Simulation summary

At the DFT (r2SCAN) level, Hf0.5Ti0.5O1.71N0.19 in contact with 4H-SiC (remark: a learned potential made the glass) shows an insulator density of 6.42 g/cm³ and an insulator's optical permittivity of 4.85.

At the DFT (r2SCAN) level, Zr0.6Y0.4O1.8 in contact with 4H-SiC (remark: a learned potential made the glass) shows an insulator density of 5.14 g/cm³ and an insulator's optical permittivity of 4.19.

According to DFT (r2SCAN), P0.7Mg0.3O2.05 in contact with gallium nitride (remark: a learned potential made the glass) has an insulator density of 2.06 g/cm³ and an insulator's optical permittivity of 2.02.

At the DFT (r2SCAN) level, Hf0.8Ho0.2O1.9 in contact with gallium nitride (remark: a learned potential made the glass) shows an insulator density of 9.11 g/cm³ and an insulator's optical permittivity of 4.13.

According to DFT (r2SCAN), Be0.6Ta0.4O1.6 in contact with gallium nitride (remark: a learned potential made the glass) has an insulator density of 5.38 g/cm³ and an insulator's optical permittivity of 3.35.

At the DFT (r2SCAN) level, HfN0.19O1.71 in contact with gallium nitride (remark: a learned potential made the glass) shows an insulator density of 9.21 g/cm³ and an insulator's optical permittivity of 4.43.

According to DFT (r2SCAN), amorphous Sr0.6P0.4O1.6 on 4H-SiC (remark: a learned potential made the glass) has an insulator density of 3.59 g/cm³ and an insulator's optical permittivity of 2.54.

According to DFT (r2SCAN), Sr0.7Si0.3O1.3 in contact with gallium nitride (remark: a learned potential made the glass) has an insulator density of 3.90 g/cm³ and an insulator's optical permittivity of 2.83.

According to DFT (r2SCAN), InYO3 in contact with 4H-SiC (remark: a learned potential made the glass) has an insulator density of 5.75 g/cm³ and an insulator's optical permittivity of 3.98.

According to DFT (r2SCAN), Al0.9La0.1O1.5 in contact with gallium nitride (remark: a learned potential made the glass) has an insulator density of 3.30 g/cm³ and an insulator's optical permittivity of 2.77.

According to DFT (r2SCAN), Al0.5Sr0.5O0.91N0.23 in contact with gallium nitride (remark: a learned potential made the glass) has an insulator density of 3.69 g/cm³ and an insulator's optical permittivity of 3.20.

At the DFT (r2SCAN) level, amorphous Si0.6Sr0.4O0.97N0.42 on GaN (remark: a learned potential made the glass) shows an insulator density of 3.36 g/cm³ and an insulator's optical permittivity of 2.89.

According to DFT (r2SCAN), Ta0.7Si0.3O2.35 in contact with 4H-SiC (remark: a learned potential made the glass) has an insulator density of 5.44 g/cm³ and an insulator's optical permittivity of 3.29.

According to DFT (r2SCAN), Al0.9Tm0.1O1.5 in contact with 4H-SiC (remark: a learned potential made the glass) has an insulator density of 3.65 g/cm³ and an insulator's optical permittivity of 2.75.

According to DFT (r2SCAN), Al0.6Sn0.4O1.24N0.31 in contact with gallium nitride (remark: a learned potential made the glass) has an insulator density of 4.43 g/cm³.

According to DFT (r2SCAN), Mg0.8Nd0.2O1.1 in contact with 4H-SiC (remark: a learned potential made the glass) has an insulator density of 4.10 g/cm³ and an insulator's optical permittivity of 3.27.

At the DFT (r2SCAN) level, Nb0.8Si0.2O2.4 in contact with 4H-SiC (remark: a learned potential made the glass) shows an insulator density of 3.07 g/cm³ and an insulator's optical permittivity of 3.21.

According to DFT (r2SCAN), Sc0.9Sr0.1O1.24N0.14 in contact with gallium nitride (remark: a learned potential made the glass) has an insulator density of 3.62 g/cm³ and an insulator's optical permittivity of 4.19.

According to DFT (r2SCAN), amorphous Ta2Zr2O9 on 4H-SiC (remark: a learned potential made the glass) has an insulator density of 6.25 g/cm³ and an insulator's optical permittivity of 4.12.

According to DFT (r2SCAN), Ti0.6Ga0.4O1.8 in contact with gallium nitride (remark: a learned potential made the glass) has an insulator density of 3.79 g/cm³ and an insulator's optical permittivity of 4.02.

At the DFT (r2SCAN) level, Al0.9In0.1O1.5 in contact with gallium nitride (remark: a learned potential made the glass) shows an insulator density of 3.33 g/cm³ and an insulator's optical permittivity of 2.79.

According to DFT (r2SCAN), amorphous Al0.9Sn0.1O0.94N0.4 on GaN (remark: a learned potential made the glass) has an insulator density of 3.39 g/cm³ and an insulator's optical permittivity of 3.38.

According to DFT (r2SCAN), amorphous Be0.5Zr0.5O0.91N0.39 on 4H-SiC (remark: a learned potential made the glass) has an insulator density of 4.49 g/cm³ and an insulator's optical permittivity of 4.72.

According to DFT (r2SCAN), amorphous Y0.8Al0.2O1.5 on GaN (remark: a learned potential made the glass) has an insulator density of 4.63 g/cm³ and an insulator's optical permittivity of 3.57.